Within rev-vdW-DF2//r²SCAN+rVV10, the reaction Sc* + F* + Hacnac(g) → Sc(acnac)* + HF(g) (acnac = 4-iminopent-2-en-2-olate) at a top Sc atom (originally bonded to 5 F) on 5-fold site on the ScF₃(100) surface (simulation cell with a 1.62 nm² cross-section parallel to the surface) (remark: not checked against measurements; includes a rearrangement of the surface) is found to have a reaction energy of the ligand's uptake of -0.30 eV.
Within ωB97M-V//r²SCAN+rVV10, the reaction Hf(CF3COO)3* + F* + CF3COOH(g) → Hf(CF3COO)4* + HF(g) at a top Hf atom (originally bonded to 6 F; already out on the surface, 6.3 Å from its lattice site) on fluorine-terminated m-HfO₂(1̄11) with a F surface density of 18.3 nm⁻² (surface: rebuilt, cell area: 1.31 nm²) (remark: not checked against measurements; crowded by its periodic images; includes a rearrangement of the surface; the surface has many rebuilt forms, and lower ones may exist; the surface is metastable, as it has a lower form) is found to have a reaction energy of the ligand's uptake of -0.68 eV.
Within ωB97M-V//r²SCAN+rVV10, the reaction La(tfac)2* + Cl* + Htfac(g) → La(tfac)3* + HCl(g) (tfac = trifluoroacetylacetonate) at a top La atom (originally bonded to 8 Cl) on (101̄0) LaCl₃ (simulation cell with a 1.96 nm² cross-section parallel to the surface) (remark: not checked against measurements) is found to have a reaction energy of the ligand's uptake of 0.11 eV.
Within HSE06-D3(BJ)//r²SCAN+rVV10, the reaction Ga* + DME(g) → Ga(DME)* (DME = 1,2-dimethoxyethane) at a top Ga atom (originally bonded to 5 F) on 5-fold site on the GaF₃(011̄2) surface (simulation cell with a 2.01 nm² cross-section parallel to the surface) (remark: not checked against measurements) is found to have a reaction energy of the ligand's uptake of -1.65 eV.
The reaction Y* + F* + SiI4(g) → YI* + SiFI3(g) at a top Y atom (originally bonded to 3 O and 3 F) on fluorinated (111) surface of cubic bixbyite Y₂O₃, 3.1 F atoms/nm² (simulation cell with a 1.94 nm² cross-section parallel to the surface) was studied in rev-vdW-DF2//r²SCAN+rVV10 (remark: not checked against measurements; a state may be metastable), where its reaction energy of the ligand's uptake equals -0.33 eV.
Within HSE06-D3(BJ)//r²SCAN+rVV10, the reaction Ga(NMe2)* + F* + HNMe2(g) → Ga(NMe2)2* + HF(g) at a top Ga atom (originally bonded to 3 N and 3 F) on GaN(0001) with 75 % F coverage relative to top-layer Ga (simulation cell with a 1.40 nm² cross-section parallel to the surface) (remark: not checked against measurements; a state may be metastable; the polar slab has an unscreened field) is found to have a reaction energy of the ligand's uptake of 0.33 eV.
The reaction Cu* + SMe2(g) → Cu(SMe2)* at a top Cu atom (originally bonded to 3 Cl) on (110) CuCl (simulation cell with a 1.60 nm² cross-section parallel to the surface) was studied in ωB97M-V//r²SCAN+rVV10 (remark: not checked against measurements; the whole slab distorted, so it may not be the real surface), where its reaction energy of the ligand's uptake equals -0.94 eV.
The reaction Sr(CF3COO)* + F* + CF3COOH(g) → Sr(CF3COO)2* + HF(g) at a top Sr atom (originally bonded to 7 F) on (111) SrF₂ (simulation cell with a 1.29 nm² cross-section parallel to the surface) was studied in rev-vdW-DF2//r²SCAN+rVV10 (remark: not checked against measurements), where its reaction energy of the ligand's uptake equals -0.08 eV.
The reaction Si* + Hhfac(g) → Si(hfac)* + H* (on O) at a top Si atom (originally bonded to 4 O) on amorphous SiO₂ at a free-OH density of 1.4 nm⁻² (simulation cell with a 1.45 nm² cross-section parallel to the surface) was studied in RPBE//r²SCAN+rVV10 (remark: not checked against measurements; a state may be metastable; another Si also takes a fifth neighbour, which the equation doesn't show; one patch of a glass that a learned potential made; the site is in a strained three-membered ring; the surface is metastable, as it has a lower form), where its reaction energy of the ligand's uptake equals 0.03 eV.
Within RPBE//r²SCAN+rVV10, the reaction In(OH)2* + F* + H2O(g) → In(OH)3* + HF(g) at a top In atom (originally bonded to 6 F) on (011̄2) InF₃ (simulation cell with a 1.17 nm² cross-section parallel to the surface) (remark: not checked against measurements) is found to have a reaction energy of the ligand's uptake of 0.17 eV.
Within r²SCAN+rVV10, the reaction Sn* + CH3SH(g) → Sn(SCH3)* + H* (on O) at a top Sn atom (originally bonded to 5 O) on clean (110) facet of rutile-structured SnO₂ (simulation cell with a 1.29 nm² cross-section parallel to the surface) (remark: not checked against measurements; sensitive to the slab's thickness) is found to have a reaction energy of the ligand's uptake of -2.30 eV.
The reaction Al(OiPr)* + F* + iPrOH(g) → Al(OiPr)2* + HF(g) at a top Al atom (originally bonded to 3 O and 3 F) on fluorinated α-Al2O3(0001), with 15.3 F per nm² (1.37 nm² cell) was studied in r²SCAN+rVV10 (remark: not checked against measurements; a state may be metastable), where its reaction energy of the ligand's uptake equals 0.97 eV.
Within r²SCAN+rVV10, the reaction Ge* + Hhfac(g) → Ge(hfac)* + H* (on O) at a top Ge atom (originally bonded to 5 O) on clean (110) facet of rutile-structured GeO₂ (simulation cell with a 1.43 nm² cross-section parallel to the surface) (remark: not checked against measurements; sensitive to the slab's thickness) is found to have a reaction energy of the ligand's uptake of -2.52 eV.
The reaction Ni(tfac)* + Htfac(g) → Ni(tfac)2* + 0.5 H2(g) (tfac = trifluoroacetylacetonate) at the added Ni atom (originally bonded to 3 Ni) on Ni(111) with one atom added on the surface (simulation cell with a 1.30 nm² cross-section parallel to the surface) was studied in rev-vdW-DF2//r²SCAN+rVV10 (remark: not checked against measurements; crowded by its periodic images), where its reaction energy of the ligand's uptake equals -1.48 eV.
Within RPBE//r²SCAN+rVV10, the reaction Hf(acac)* + F* + Sn(acac)2(g) → Hf(acac)2* + SnF(acac)(g) at a top Hf atom (originally bonded to 6 F) on HfOF₂ in the amorphous phase (simulation cell with a 1.39 nm² cross-section parallel to the surface) (remark: not checked against measurements; a state may be metastable; one site of one small amorphous model) is found to have a reaction energy of the ligand's uptake of 0.54 eV.
Within ωB97M-V//r²SCAN+rVV10, the reaction Mg(tfac)* + Cl* + Htfac(g) → Mg(tfac)2* + HCl(g) (tfac = trifluoroacetylacetonate) at a top Mg atom (originally bonded to 5 Cl) on (101̄4) MgCl₂ (simulation cell with a 1.56 nm² cross-section parallel to the surface) (remark: not checked against measurements) is found to have a reaction energy of the ligand's uptake of -0.30 eV.